DFT results

- amorphous In-Ga-Zn oxide (In:Ga:Zn = 1:1:2), O atom (bonded to 1 Ga and 2 Zn; 3.41 Å from the defect) at an O vacancy holding one H (charge -1; as H on metal; the missing O was bonded to 2 In and 2 Zn; nearest metals Zn at 1.6 Å, In at 1.9 Å, Zn at 2.3 Å, In at 2.8 Å and Zn at 3.5 Å): LAK on r2SCAN geometries (remark: such values missed their lab check; a learned potential made the glass; metals trap two of the electrons, and in HSE06 such forms are almost never as stable as charge +1; the sign means little, as η is near 1) quadrupole coupling C_Q of ¹⁷O -3.97 MHz
- a-InGaO (In:Ga = 3:1), O atom (bonded to 3 In; 3.48 Å from the defect) at an O vacancy holding one H (charge +1; as H on metal; the missing O was bonded to 2 In and 1 Ga; nearest metals Ga at 1.8 Å, In at 2.6 Å, In at 2.6 Å, Ga at 2.9 Å and In at 3.6 Å): LAK on r2SCAN geometries (remark: such values missed their lab check; a learned potential made the glass) quadrupole coupling C_Q of ¹⁷O 5.08 MHz
- a-InZnO (In:Zn = 1:1), O atom (bonded to 3 In and 1 Zn at 1.90 to 2.38 Å), quenched structure 1, no defects: r²SCAN (remark: such values missed their lab check; a learned potential made the glass) quadrupole coupling C_Q of ¹⁷O 2.38 MHz, field-gradient asymmetry η 0.24
- amorphous In-Ga-Zn oxide (In:Ga:Zn = 2:1:2), O atom (bonded to 2 In and 1 Zn at 1.97 to 2.13 Å), defect-free, quenched sample 3: LAK on r2SCAN geometries (remark: such values missed their lab check; a learned potential made the glass) quadrupole coupling C_Q of ¹⁷O 3.85 MHz
- amorphous mixed oxide of indium, gallium and zinc in the atomic proportions 4:2:3, O atom (bonded to 2 In and 1 Ga; 2.89 Å from the defect) at an O vacancy (charge +2; the missing O was bonded to 3 In; nearest metals In at 2.3 Å, In at 2.4 Å, In at 2.7 Å, Ga at 3.0 Å and Zn at 3.1 Å): r²SCAN (remark: such values missed their lab check; a learned potential made the glass; includes a lasting rearrangement of the glass) quadrupole coupling C_Q of ¹⁷O 6.35 MHz, field-gradient asymmetry η 0.46
- amorphous InGaZnO4 (a-InGaZnO4), O atom (bonded to 2 In and 1 Ga; 3.92 Å from the defect) at an O vacancy holding two H (charge +2; as one H on metal and a hydroxyl; the missing O was bonded to 2 In, 1 Ga and 1 Zn; nearest metals Ga at 2.0 Å, In at 2.2 Å, Zn at 2.5 Å, In at 2.5 Å and Zn at 3.2 Å): HSE06 on r2SCAN geometries (remark: such values missed their lab check; a learned potential made the glass) quadrupole coupling C_Q of ¹⁷O 4.29 MHz
- amorphous In-Ga-Zn oxide (In:Ga:Zn = 1:4:1), O atom (bonded to 3 Ga and 1 Zn at 1.88 to 2.03 Å), defect-free, quenched sample 1: r²SCAN (remark: such values missed their lab check; a learned potential made the glass) quadrupole coupling C_Q of ¹⁷O -2.57 MHz, field-gradient asymmetry η 0.80
- amorphous mixed oxide of indium, gallium and zinc in the atomic proportions 4:1:1, O atom (bonded to 3 In; to 3 In and 1 Zn without the defect; 1.48 Å from the defect) at interstitial H (charge +1; as a hydroxyl; nearest metals Zn at 2.3 Å, In at 2.6 Å, Ga at 2.7 Å, In at 2.7 Å and In at 2.9 Å): LAK on r2SCAN geometries (remark: such values missed their lab check; a learned potential made the glass; includes a lasting rearrangement of the glass; the sign means little, as η is near 1) quadrupole coupling C_Q of ¹⁷O 3.57 MHz